DFT results

Formula; Space group; Case; Functional; Remark; Surface energy [J/m2]
TaAs2; I4/mmm; (110) face, film thickness 9.6 Å; PET-OMat-S (machine-learned potential); -; 0.60
Mg3Pt2PdGa3; P-62m; (10-10) face, film thickness 12.0 Å; r2SCAN+D3(BJ)-ATM; doubtful: it includes the strain energy of another functional's geometry; 1.48
KMg2Cd2As3; R-3m; (11-20) surface, 8.8 Å film; PET-MAD-S 1.6 (machine-learned potential); -; 0.55
Mo4Cr3; I4/mmm; (100) face, film thickness 7.5 Å; r2SCAN meta-GGA; -; 3.36
La5In3; I4/mcm; (101) face, film thickness 13.8 Å; r2SCAN+SOC; doubtful: it includes the strain energy of another functional's geometry; 0.83
LaNiRuGe2; I-4m2; (100) surface, 12.2 Å film; DFT (PBEsol); -; 1.55
Sc2FePt; P4/mmm; (110) face, film thickness 9.0 Å; PET-OMat-S (machine-learned potential); -; 1.36
Hf3Zr2C5; I4/mmm; (110) surface, 9.3 Å film; SevenNet-0 (machine-learned potential); -; 1.71